DFT results

Task: estimate the DFT-r2SCAN result for K2ScSbTe4 (P2/m).
Answer: mean nearest-neighbour (NN) distance of potassium for a coordination number of 6 3.523 Å

Task: estimate the DFT-r2SCAN result for K2LaBiSe4 (P2/m).
Answer: mean nearest-neighbour (NN) distance of potassium for a coordination number of 6 3.336 Å

Q: What does DFT-r2SCAN give for CsK3Sc4Te8 (Imm2)?
A: The mean nearest-neighbour (NN) distance of potassium for a coordination number of 6 is 3.543 Å.

Task: estimate the DFT-HSE06 result for KNa2H3Cl6 (C2/m).
Answer: mean nearest-neighbour (NN) distance of potassium for a coordination number of 6 3.157 Å and mean nearest-neighbour (NN) distance of sodium for a coordination number of 6 2.869 Å